Computed values

BiSn$_{4}$Se$_{7}$ (Cm, #8)
functional: r²SCAN+rVV10
average Bader volume per Bi atom: 24.6 Å3
average Bader volume per Sn atom: 21.9 Å3
average Bader volume per Se atom: 31.1 Å3

La$_{3}$Mg$_{2}$TaO$_{9}$ (P2$_{1}$/c, #14)
functional: DFT-r2SCAN
conduction-band effective mass: 5.80 m0

Na$_{4}$PbSi$_{2}$S$_{6}$ (C2, #5)
functional: DFT-r2SCAN
energy above hull (E$_{hull}$): 0.0 meV/atom
cohesive energy of the solid: 3.77 eV atom⁻¹
density: 3.15 g/cm^3
heat of formation with spin-orbit effects included: -1.118 eV atom⁻¹

CsWBr$_{6}$ (C2/c, #15)
functional: r²SCAN+U+rVV10
hole effective mass along the a axis: 3.9 m0
b-axis hole effective mass: 4.2 m0
m$_{h}$* (⊥ ab plane): 6.8 m0

LiCaPuF$_{8}$ (C2, #5)
functional: DFT-r2SCAN
m$_{h}$ at 7° to the (001) plane normal: 16 m0
b-axis hole effective mass: 24 m0
valence-band hole effective mass at an angle of 7° to a: 34 m0

RbInICl (R3m, #160)
functional: r²SCAN+rVV10
hole effective mass in the ab plane: 4.2 m0
c-axis hole effective mass: 0.78 m0

CsPd$_{2}$Te$_{3}$ (P$\bar{3}$m1, #164)
functional: r²SCAN+rVV10
hole effective mass in the ab plane: 0.56 m0
c-axis hole effective mass: 1.1 m0

NbO$_{2}$ (P2/c, #13)
functional: DFT-r2SCAN
number of electrons in occupied 4d states per Nb atom: 2.8
DOS-weighted average of E − E$_{F}$ over occupied Nb 4d states: -5.28 eV
number of electrons in occupied 2p states per O atom: 4.8
DOS-weighted average of E − E$_{F}$ over occupied O 2p states: -5.97 eV

(NH$_{4}$)$_{2}$MoS$_{4}$ (Pnma, #62)
functional: r²SCAN+rVV10
first-neighbor distance r(N–H): 1.02 Å
first-neighbor distance r(Mo–S): 2.17 Å

La$_{2}$Zn$_{2}$In$_{3}$ (Cmcm, #63)
functional: DFT-r2SCAN
incompressibility: 61 GPa

MgIn2 (Cmcm)
functional: DFT-r2SCAN
ε″ (interband, 3 eV): 3.6
ε″ (interband, 5 eV): 0.86

TmRhAl (Pnma, #62)
functional: DFT-r2SCAN
average Bader volume per Tm atom: 15.3 Å3
average Bader volume per Rh atom: 29.6 Å3
average Bader volume per Al atom: 10.2 Å3

GdPb$_{3}$ (Pm$\bar{3}$m, #221)
functional: DFT-r2SCAN
formation energy per atom: -0.38 eV atom⁻¹
lab value: formation enthalpy = -42.88 kcal/mol (AuCu3 type, 298 K, DTA)

Mg$_{6}$Sn$_{2}$N (Fm$\bar{3}$m, #225)
functional: DFT-r2SCAN
formation energy per atom: -0.38 eV atom⁻¹

NaSmTe2 (R-3m)
functional: r²SCAN+rVV10
stiffness matrix element C$_{11}$: 70.5 GPa
stiffness matrix element C$_{12}$: 18.8 GPa
stiffness matrix element C$_{13}$: 19.9 GPa
stiffness matrix element C$_{33}$: 46.3 GPa
stiffness matrix element C$_{44}$: 20.7 GPa
stiffness matrix element C$_{14}$: 6.5 GPa

Rb$_{3}$Ca$_{2}$BiO$_{6}$ (C2/m, #12)
functional: r²SCAN+SOC
valence-band spin splitting: 0.00 meV
valence-band spin-splitting coefficient α: 0.00 eV Å
spin-splitting energy ΔE (CB): 0.00 meV
SOC-induced spin-splitting parameter α (conduction band): 0.00 eV Å

Pd$_{7}$InTe$_{2}$ (I4/mmm, #139)
functional: DFT-r2SCAN
formation energy per atom: -0.38 eV atom⁻¹

PrCdAsO (P4/nmm)
functional: DFT-r2SCAN
remark: 4f levels left out
energy above hull (E$_{hull}$): 0.0 meV/atom
density: 6.96 g/cm^3

BiInSeS2 (P21/m)
functional: r²SCAN+rVV10
absolute value of eQV_zz/h at the indium nucleus: 309 MHz
highest ν$_{NQR}$(In): 51.5 MHz
principal component of the electric field gradient at the selenium site: -17.9 ×10²¹ V/m²
selenium electric field gradient (EFG) asymmetry parameter: 0.79

NiCu5 (C2/m)
functional: DFT-r2SCAN
width of the hyperbolic region: 0.00 eV
average interband dielectric loss factor ε″ over the 800–2500 nm band: 22

Sc$_{6}$Rh$_{5}$Al (Immm, #71)
functional: DFT-r2SCAN
unscreened free-carrier plasma energy ħω_p: 3.16 eV
minimum unscreened plasma energy over polarizations: 3.09 eV
energy of the lowest plasmon mode: 12.77 eV
plasmonic quality factor −ε$_{1}$/ε$_{2}$ at 633 nm: 0.42
fraction of incident sunlight absorbed by an opaque specimen: 41 %
luminous transmittance of a 10 nm thick film: 47 %

Rb$_{3}$InP$_{2}$ (P$\bar{1}$, #2)
functional: r²SCAN+rVV10
m$_{e}$* (DOS): 0.23 m0
effective conduction band density of states (300 K): 2.7e+18 cm^-3
energy separation to the next conduction band: 0.46 eV
effective mass of a hole (m*$_{h}$): 1.7 m0
hole DOS effective mass: 2.8 m0
valence band effective density of states N$_{v}$ at 300 K: 1.2e+20 cm^-3

Mg$_{2}$CuAu$_{4}$In (R$\bar{3}$m, #166)
functional: DFT-r2SCAN
Fermi-level DOS projected onto Cu 3d orbitals (per eV per Cu atom): 0.088
Fermi-level DOS projected onto Au 5d orbitals (per eV per Au atom): 0.058
Fermi-level DOS projected onto In 5s orbitals (per eV per In atom): 0.10
Fermi-level DOS projected onto In 5p orbitals (per eV per In atom): 0.44

CaRu$_{6}$P$_{4}$ (P$\bar{6}$m2, #187), 99Ru Mössbauer spectrum
functional: DFT-r2SCAN
mean IS (vs. metallic Ru): -0.45 mm/s